DFT results

RPBE//rev-vdW-DF2 run on NiCl₂* on I-precovered Ni-terminated δ-Ni₂Si(100) (cell axes ordered b < a < c, 5.7 I per nm²), supercell area of 1.05 nm² (remark: the same calculation in rev-vdW-DF2 missed its lab check on clean surfaces; it may split as it lands) finished: adsorbate binding energy (negative = attractive) = -1.69 eV, change in E_ads with respect to the pristine surface (positive = less strongly bound) = 1.06 eV
transition-state theory on r²SCAN+rVV10 run on otherwise H-passivated Ge(111) surface, reaction F* + H* → HF(g) (recombinative desorption) at two neighbouring top atoms (Ge-F and Ge-H), 1.25 nm² supercell (remark: this method missed its lab check on barriers; the products lie above the transition state) finished: log k (base 10, s⁻¹), 300 °C = -2.9, log k (base 10, s⁻¹), 400 °C = -0.5, log k (base 10, s⁻¹), 500 °C = 1.3
DFT (r2SCAN) run on Al1 N1 in P6₃mc, H_N at an a-type edge threading dislocation, Burgers vector 1/3⟨11-20⟩, line along [0001], glide plane (1-100), core structure: 4 ring, one defect per 10.0 Å of line (remark: this method missed its lab check in Si; the clean core has a lower form, which was corrected for; the core shifts or is rebuilt, so it depends on the defects' spacing) finished: segregation energy from the bulk (charge state +2) to the dislocation core (charge state 0), Fermi level at mid-gap, sign chosen so that positive means attraction = 3.82 eV, binding energy to the dislocation in charge state +2 (positive = attractive) = 3.39 eV, binding energy to the dislocation in charge state +1 (positive = attractive) = 3.83 eV, binding energy to the dislocation in charge state 0 (positive = attractive) = 4.10 eV, binding energy to the dislocation in charge state -1 (positive = attractive) = 5.80 eV, binding energy to the dislocation in charge state -2 (positive = attractive) = 7.32 eV
DFT (r2SCAN) run on theta-Al₂O₃, Ga_Al-Hᵢ pair, charge +1, C1 symmetry, local vibrational mode: the highest of 3, mainly a stretch of O-H (remark: rough, as the stretch pulls hard on its neighbours) finished: H→D isotope shift of the defect's harmonic vibrational frequency = -444.1 1/cm, harmonic frequency ratio r = ω(H)/ω(D) for deuterium substitution of the defect's hydrogen = 1.334, change in harmonic vibrational frequency on ¹⁸O labelling of one ¹⁶O lying 1.09 Å from the H of the defect = -7.4 1/cm
r²SCAN+rVV10 run on uncovered (111) face of CoSi₂ with a terminal silicon–cobalt–silicon trilayer, surface Si atom (bonded to 4 Co and 2 Si, and to Nb of the adsorbate; 1.6 Å below the adsorbate-free surface's top heavy atom) beside reacted NbCl5 (split into Cl3Nb (on Co and Si) and 2 × Cl (on Si)), 0.91 nm⁻² coverage (remark: other products may be lower) finished: d_min(Si–Co) = 2.20 Å, max. Si-Co bond distance = 2.29 Å, minimum Si–Si bond length = 2.53 Å, longest Si–Si bond length = 2.58 Å, length of the Si-Nb bond to the adsorbed species = 2.77 Å
DFT (r2SCAN) run on a-In–Ga–Zn–O with cation ratio In:Ga:Zn = 3:1:1, 98 O atoms, quenched, defect-free, sample ID 8 (remark: not checked against measurements; a learned potential made the glass) finished: mean initial-state O 1s core-level shift (CLS) of the 8 sites with 3 In and 1 Ga nearest neighbours, relative to the mean binding energy of all O sites = 0.28 eV, mean initial-state O 1s core-level shift (CLS) of the 9 sites with 3 In and 1 Zn nearest neighbours, relative to the mean binding energy of all O sites = 0.23 eV, initial-state O 1s core-electron binding energy (CEBE) relative to the mean of all O atoms, averaged across the 10 with bonds to 4 In = 0.20 eV, mean initial-state O 1s core-level shift (CLS) of the 7 sites with 1 In and 2 Ga nearest neighbours, relative to the mean binding energy of all O sites = -0.06 eV, initial-state O 1s core-level shift (CLS) averaged over the 8 sites bonded to 1 In, 1 Ga and 1 Zn and referenced to the mean binding energy of all O sites = -0.18 eV
RPBE//r²SCAN+rVV10 run on CuCl(110), reaction Cu* + Cl* + PEt3(g) → Cu vacancy + CuCl(PEt3)(g) at a top Cu atom (originally bonded to 3 Cl), 1.60 nm² cell (remark: not checked against measurements; the whole slab distorted, so it may not be the real surface) finished: overall reaction energy per atom removed = -0.60 eV
DFT (PBEsol) run on clean (111) surface of rhodium, band of the antisymmetric deformation of CH3 bonded to C (the higher in wavenumber of 2 such; one mode per cell) at the reacting site before the step Et* + H* → C2H6 (earlier: C2H6 dissociates at a bond to H), 1.0 nm² surface cell (remark: not checked against measurements) finished: infrared intensity per cell for polarization perpendicular to the surface = 0.1 km/mol
ωB97M-V/SMD//B3LYP-D4 with no outer waters and a literature proton hydration energy run on aqueous equilibrium [Ce(C5H7O2)(H2O)6]³⁺ + H2O ⇌ [Ce(C5H7O2)(OH)(H2O)6]²⁺ + H⁺, ligand, in any protonation state: acetylacetonate (remark: this method missed its lab check; the method's mean absolute error on like measurements is 4.1 log units) finished: −log Ka at 25 °C = -2.9, ΔrG° at 25 °C = -16.6 kJ/mol
hybrid DFT (HSE06) run on interstitial H near the interface of Al2SiO5 on GaN(0001), 2.8 Å into the amorphous Al2SiO5 from interface 2, the N face, (000-1), of GaN against Al2SiO5, bonded to 1 O at charge +1, bonded to 1 Al at charge -1 (remark: one site in one model; a metastable level; its depth differs with its charge; this method missed its lab check) finished: Et − Ev (0/-1), GaN = 0.81 eV, Ec − E(0/-1), GaN = 2.40 eV, Et − Ev (0/-1), a-Al₂SiO₅ = 1.72 eV, E_CBM(a-Al₂SiO₅) − ε(0/-1) = 3.99 eV
r²SCAN molecular dynamics run on N2 O1 Si2, recoil event initiated on the nitrogen sublattice, sinoite structure, c < b < a, PKA bonded to 3 Si, 200-atom supercell, 0 K, recoil along [0.24 -0.08 -1], 35° from the direction to a bonded neighbor, impact parameter 1.0 Å with the Si atom 1.4 Å ahead, single trajectory, PKA energy 20.6 eV finished: number of surviving N vacancies = 0.00, number of surviving O vacancies = 0.00, number of surviving Si vacancies = 0.00, number of surviving interstitials, off-site atoms and antisites = 2, number of replacement atoms (excluding antisites) = 0.00, final distance of the primary recoil atom from its original lattice site = 2.6 Å
rev-vdW-DF2 run on the reaction cyclo[C(CH3)(SiH)CHCHCHCH]* → (MeCp)* + SiH* on Si-terminated HfSi(210) (axes b < c < a) finished: length of the breaking C-Si bond in the transition state = 2.76 Å, imaginary frequency of the transition state (magnitude, rigid slab) = 81 1/cm, net QTAIM charge on the adsorbate in the transition state = -0.73 e, ΔZPE‡ (forward) = -0.05 eV
r²SCAN+rVV10 run on layered hexagonal phase of AlN containing calcium at 8.33% and titanium at 8.33% of the cation sites, constrained to stay flat, lattice-matched in plane to wurtzite (0001), biaxially strained by 0%, one SQS supercell (Al₄₀Ca₄Ti₄N₄₈) finished: effective number of nearest neighbors of Al = 3.5, average length of bonds to Al = 1.836 Å, effective number of nearest neighbors of Ca = 4.5, average length of bonds to Ca = 2.144 Å, effective number of nearest neighbors of Ti = 4.2, average length of bonds to Ti = 1.920 Å
r²SCAN+rVV10 run on hydroxylated monoclinic ZrO2(001), with 7.5 bridging OH per nm², band of the O-H stretch of OH bonded to two Zr (4 modes per cell), 1.1 nm² cell finished: d_avg of the bonds involved in the stretching mode = 0.961 Å, longitudinal Cartesian force constant between the bonded atoms = 49.5 eV/Å²
rev-vdW-DF2 run on reaction Ir(EtCp)(chd)* → Ir(EtCp)* + chd* on Ir(111) precovered with 7.4 O per nm², 1.61 nm² cell, chd: 1,3-cyclohexadiene (remark: DFT didn't follow the whole path) finished: length of the breaking Ir-C bond in the transition state = 2.14 Å, imaginary frequency of the transition state (magnitude, rigid slab) = 141 1/cm, net QTAIM charge on the adsorbate in the transition state = 0.94 e, ΔZPE‡ (forward) = 0.00 eV
DD-PBE0 on HSE06 geometries run on Ga1 N1, Al_Ga-Ca_Ga pair, charge +1, spin 1, about C1 symmetry, nucleus: Ga with 4 N at 1.93 to 1.96 Å, 1.96 Å from the atom with the most spin finished: nuclear quadrupole coupling constant (NQCC) of gallium-69 = 21.3 MHz, Voronoi atomic spin population ρ = -0.007 electrons
rev-vdW-DF2 run on α-cristobalite SiO2(101) with 4.9 single silanols per nm², band of the C-C stretch of CH3 bonded to C (mixed with the C-C stretch of CH bonded to two C and Ru; the higher in wavenumber of 2 such; one mode per cell) at the reacting site after the step O-H* + Ru(EtCp)(dmpd) → O-Ru(dmpd)* + EtCpH (dmpd = 2,4-dimethylpentadienyl), 1.6 nm² cell (remark: such values missed their lab check in r2SCAN+rVV10; the product may have lower forms) finished: vibrational frequency in the harmonic approximation = 1268 1/cm
DFT (r2SCAN) run on Ag-doped Σ5 (210)[001] symmetric tilt grain boundary of bcc W, 0.90 nm² per solute atom (remark: only its sign was checked against measurements) finished: Δ(2γ_int) per solute atom in the Rice-Wang model, solute at its most stable site on either fracture surface (negative = embrittling) = -2.00 eV, solute-induced change in work of separation, with the solute at its most stable site on either fracture surface = -0.36 J/m2
RPBE//r²SCAN+rVV10 run on initially clean Si(111)-(2×2) adatom–rest-atom surface after adsorption of 7.8 F atoms per nm², reaction 1/2 F2(g) → F(surface), 1.53 nm² supercell (remark: r2SCAN+rVV10 missed its lab check on metals; a rebuilt layer, which a real surface needn't reach) finished: cumulative average reaction energy up to this coverage, starting from zero = -4.25 eV, avg. reaction energy, initial coverage 5.2 nm⁻², final coverage as stated = -4.12 eV
DFT (PBEsol) run on GaAs(110) passivated with one OH group on every outermost Ga and one H atom on every outermost As, band of the Ga-O stretch of OH bonded to Ga (6 modes per cell), 1.4 nm² surface cell (remark: not checked against measurements) finished: infrared intensity per cell for polarization perpendicular to the surface = 94 km/mol
hybrid DFT (HSE06) run on cation–anion codoped Pca2₁ Hf₀.₅Zr₀.₅O₂ (Y on 3.12% of cation sites, F on 1.56% of anion sites), zero pressure, one Zr₁₆Hf₁₅YO₆₃F SQS finished: εr^S (static, mean) = 22.6, clamped static relative permittivity along a (long axis) = 19.6, ε22(0), electronic plus ionic, at fixed strain = 24.3, static dielectric tensor component ε33 at fixed strain, with 3 along the polar axis c = 23.9
r²SCAN+rVV10 run on MFM capacitor at V = 0 (film: Pca21 Hf₀.₅Zr₀.₅O₂ (111), both electrodes: Ru (0001)), 6 cation planes thick, ordered alloy, hcp Ru strained to fit the film, abrupt single-domain model, polarization counted from cubic fluorite, with Al in place of the metal of the electrode's first plane at its top interface, polarized toward the top interface, planes counted from the interface that the polarization points away from (remark: not checked against measurements) finished: local cation–anion polar displacement normal to the interface at cation plane 1 = 0.13 Å, local cation–anion polar displacement normal to the interface at cation plane 2 = 0.16 Å, local cation–anion polar displacement normal to the interface at cation plane 3 = 0.16 Å, local cation–anion polar displacement normal to the interface at cation plane 4 = 0.16 Å, local cation–anion polar displacement normal to the interface at cation plane 5 = 0.15 Å, local cation–anion polar displacement normal to the interface at cation plane 6 = 0.15 Å
PBEsol on HSE06 geometries run on HfZrO4 in Pc, Al on Zr's site next to W on Hf's site, polar orthorhombic phase, Hf and Zr in alternate (001) planes, charge -3, spin 1, about C1 symmetry finished: net unpaired spin on all aluminum atoms combined = 0.01 electrons, net unpaired spin on all hafnium atoms combined = 0.08 electrons, net unpaired spin on all oxygen atoms combined = 0.49 electrons, net unpaired spin on all tungsten atoms combined = 1.38 electrons, net unpaired spin on all zirconium atoms combined = 0.04 electrons
r²SCAN+rVV10 run on H-terminated Ge(001)-(2×1), neutral Al atom on Ge's site, 1.28 nm² supercell (remark: this method missed its lab check) finished: E(layer 6) − E(layer 9) = 0.02 eV, energy of segregation from the ninth to the first atomic layer, with the H of that site evolved as ½ H₂ gas, negative when favourable = 0.31 eV
hybrid DFT (HSE06) run on Si dangling bond (backed by three C) with N in place of the Si near the interface of SiO2 on the polar faces of 4H-SiC (model 3), d = 0.7 Å into 4H-SiC, interface 1: SiO₂/Si-face 4H-SiC(0001) (remark: one site in one model; this method missed its lab check) finished: a_iso (14N, atom with the most spin, q = -1) = 63.7 MHz
harmonic transition-state theory on RPBE//rev-vdW-DF2 run on surface reaction CH₃CCH₂N(CH₃)CH₃_ads → N(CH₃)₂_ads + CH₃CCH₂_ads on NiAl(100), Al termination finished: base-10 logarithm of the forward reaction rate constant in s⁻¹ at 200 °C = 9.5, base-10 logarithm of the forward reaction rate constant in s⁻¹ at 300 °C = 10.6, base-10 logarithm of the forward reaction rate constant in s⁻¹ at 400 °C = 11.3, log10(k_rev/s⁻¹) at 300 °C, per site at unit coverages = 1.0
hybrid DFT (HSE06) run on interface between Si₂N₂O and Si(001), Si dangling bond (backed by three Si, a centre of the Pb family) with P in place of the Si near the interface, at a depth of 0.9 Å in the Si from interface 1 (remark: one site in one model; shallow levels aren't counted) finished: charge state stable for all Fermi levels in the Si band gap = 0.00 e
harmonic transition-state theory on rev-vdW-DF2 run on reaction Ru(CH2CHCH2)2(cod)* → Ru(CH2CHCH2)(CH2CHCH)(cod)* + H* on Ru(0001) precovered with 7.5 CO per nm², 1.59 nm² cell, cod: 1,5-cyclooctadiene (remark: this method missed its lab check on clean surfaces' barriers; any barrier to entering the layer is left out; may be too fast, as any rise to the separated fragments isn't counted) finished: log10 γ (reaction probability per gas-phase collision with the surface, no blocking by the layer, 300 °C) = 0.0
ωB97M-V//ωB97X-D3(BJ) run on the gas-phase ion-pair formation e⁻ + MoCl5(py) → MoCl5⁻ + pyridine⁺ + e⁻, py: pyridine (remark: not checked against measurements) finished: 0 K thermochemical threshold energy = 5.83 eV
r²SCAN ΔSCF run on β-Si₃N₄ in P6₃/m, Hf_Si-Hf_Si pair, charge 0, atom: Hf with 5 N at 1.98 to 2.65 Å, part of the defect (remark: such values missed their lab check, which had only other elements; the frozen core may make Hf's shifts 10 to 20% too large) finished: Hf 4f XPS chemical shift vs. Hf on the Si site (q = 0) = -0.14 eV, initial-state contribution to the Hf 4f core-level shift relative to substitutional Hf on the Si site in charge state 0 = -0.10 eV, final-state contribution to the Hf 4f core-level shift relative to Hf on the Si site in charge state 0 = -0.04 eV
rev-vdW-DF2 on r²SCAN+rVV10 geometries run on C₉₆H₅₄ model of a-C:H at 36 at% H, reaction C-C + HBr → C-Br + H-C of one molecule with one C-C bond, mean value for 2 representative bonds (remark: the same calculation in r2SCAN+rVV10 missed its lab check on reaction energies; the glass is a bond-switching model; many such bonds gave no path; at some sites the product is barely a minimum) finished: energy change on reaction, starting from the free gas and the gas-free glass (negative when favoured) = 2.00 eV
DD-RSH-CAM run on Al1 Ga1 Sb2 in P-4m2, point defect Rh_Al, ordered alloy finished: Rh–Sb nearest-neighbour bond length for charge +1 = 2.54 Å, off-center displacement of Rh (charge state +1) = 0.01 Å, Rh–Sb nearest-neighbour bond length for charge 0 = 2.53 Å, off-center displacement of Rh (charge state 0) = 0.28 Å, Rh–Sb nearest-neighbour bond length for charge -1 = 2.59 Å, off-center displacement of Rh (charge state -1) = 0.04 Å